Ga_{Si}–Liᵢ in α-quartz O₂Si (most favourable atomic arrangement for each defect charge) was studied in HSEsol (remark: not checked against measurements), where its defect relaxation volume in charge state +1 at EF = E_VBM equals 12.4 Å3 and its defect relaxation volume in charge state +1 at EF = E_CBM equals 29.1 Å3.

Within r2SCAN+rVV10, Mo on Al's site in Al2SbAs [P-4m2] (an ordered alloy) is found to have a Bader charge of the Mo atom in charge state +1 of 0.78 e and a Bader charge of the Mo atom in charge state 0 of 0.73 e.